Simulation summary

DFT-r2SCAN run on Mg2HgF6 (P4_2/mnm, tetragonal) finished: atomic volume = 12.7 Å3/atom
DFT-r2SCAN run on CuIn5Se8 (P-42m, tetragonal) finished: atomic volume = 28.2 Å3/atom
the Bethe-Salpeter equation for an X-ray absorption spectrum (on r2SCAN's bands) run on Ba2CaC6O6N6 (R-3, rhombohedral) finished: BSE absorption cross-section at the first N K-edge peak = 2.76 Mb
r2SCAN+rVV10 run on HfAs2(210) slab (Pnma, orthorhombic) finished: work function Φ = 4.64 eV